First-principles data

adsorbed TaCl$_{5}$ on unpassivated Si(100) with a p(2×2) buckled-dimer reconstruction, adsorbed without dissociation, 0.85/nm² by r2SCAN+rVV10 (remark: partly dissociated, with a bond stretched by over 18%; at best metastable, as a reacted form is lower in r2SCAN+rVV10) => shortest interfacial Ta-Si bond, adsorbate Ta to substrate Si 2.64 Å, shortest interfacial Cl-Si bond, adsorbate Cl to substrate Si 2.25 Å, largest adsorption-induced change in Ta-Cl bond length 0.409 Å
Ta(N(CH3)2) adsorbed on Si-terminated TaSi2(10-12) by rev-vdW-DF2 => nearest-neighbour Ta_ads–Si_surf distance 2.57 Å, shortest Ta-Ta bond length at the adsorbate/surface interface 3.16 Å, Ta–N bond length in the adsorbate 1.99 Å, longest C-N bond length in the adsorbate 1.46 Å